Crystal & Functional & Remark & Result \\
\hline
amorphous Hf$_{0.6}$La$_{0.4}$O$_{1.1}$N$_{0.47}$ on gallium nitride & DFT-r2SCAN & a learned potential made the glass & density of the insulating layer 7.926 g/cm3; insulator ε$_{∞}$ 4.847 \\
gallium phosphide (110)/tungsten digermanide interface & r2SCAN with HSE06 band edges & this method failed a lab check: a barrier's change between two contacts on one III–V crystal; this method failed a lab check: a barrier's change between two nitrides or other such compounds on Si or Ge & Schottky barrier Φ$_{n}$ 1.34 eV; Schottky barrier Φ$_{p}$ 0.89 eV \\
amorphous Sc$_{0.6}$Zr$_{0.4}$O$_{1.7}$ on SiGe & DFT-r2SCAN & a learned potential made the glass; this method failed its lab check & density of the insulating layer 4.376 g/cm3; insulator ε$_{∞}$ 4.329 \\
F-43m CdTe(110) on P-4m2 InGaSb2(112) [zincblende (110)], fit 2 & r2SCAN+rVV10 with dielectric-dependent hybrid r2SCAN band edges & not checked against measurements & valence-band edge of CdTe above that of InGaSb$_{2}$ -1.00 eV; conduction-band edge of CdTe above that of InGaSb$_{2}$ 0.56 eV \\
F-43m SiC(110) on I-42d CuBSe2(101) & r2SCAN+rVV10 & - & work of separation (WoS) 1.65 J/m^2; shortest interatomic distance across the interface 1.96 Å; interfacial dipole shift 0.49 eV \\
P-3m1 Sb2Te(0001) on P-3m1 Ge2Sb2Te5(0001) & r2SCAN+rVV10 with HSE06 band edges & this method failed a lab check: a barrier's change between two metals on one substrate & Schottky barrier Φ$_{n}$ -0.09 eV; Schottky barrier Φ$_{p}$ 0.42 eV \\
film of hexagonal nickel antimonide (10$\bar{1}$0) on tantalum nitride (11$\bar{2}$0) (P$\bar{6}$m2) & r2SCAN+rVV10 & - & work of separation (WoS) 2.66 J/m^2; shortest interatomic distance across the interface 2.29 Å; work function difference (NiSb minus TaN) 0.03 eV \\
ruthenium(0001) on tantalum nitride (11$\bar{2}$0) (ε-TaN structure) & r2SCAN+rVV10 & - & interfacial cleavage energy 3.14 J/m^2; min(W$_{sep}$, 2γ_metal) 3.14 J/m^2; contact angle 92 °; equilibrium interfacial distance d$_{0}$ 1.89 Å \\
fluorite-type praseodymium dihydride (111)/orthorhombic silver copper sulfide (100) contact & r2SCAN+rVV10 with HSE06 band edges & this method failed a lab check: a barrier's change between two metals on one substrate; 4f levels left out & Schottky barrier Φ$_{n}$ 0.51 eV; Schottky barrier Φ$_{p}$ 0.62 eV \\
silicon(110)/VPt interface & r2SCAN with HSE06 band edges & this method failed its lab check & Schottky barrier Φ$_{n}$ 0.69 eV; Schottky barrier Φ$_{p}$ 0.43 eV \\
In0.0625Al0.9375As0.9375Sb0.0625/GaAs on GaAs(001) & HSE06 + spin-orbit coupling & - & conduction-band edge of GaAs above that of In$_{0.0625}$Al$_{0.9375}$As$_{0.9375}$Sb$_{0.0625}$ -0.083 eV; valence-band edge of In$_{0.0625}$Al$_{0.9375}$As$_{0.9375}$Sb$_{0.0625}$ above that of GaAs -0.376 eV; computed energy gap of In$_{0.0625}$Al$_{0.9375}$As$_{0.9375}$Sb$_{0.0625}$ 1.764 eV; computed energy gap of GaAs 1.304 eV \\
CuZn(110) on molybdenum monocarbide (10$\bar{1}$1) (tungsten carbide structure) & r2SCAN+rVV10 & - & interfacial cleavage energy 2.80 J/m^2; min(W$_{sep}$, 2γ_metal) 2.80 J/m^2; contact angle 43 °; equilibrium interfacial distance d$_{0}$ 2.16 Å \\